Task: estimate the DFT (PBEsol) result for a neutral Co vacancy (site 1 of 6) in Co6NiGe4 in P3m1 (33-atom cell).
Answer: mean outward displacement of first-shell atoms from the defect site -0.028 angstrom and largest host-atom relaxation distance 0.130 angstrom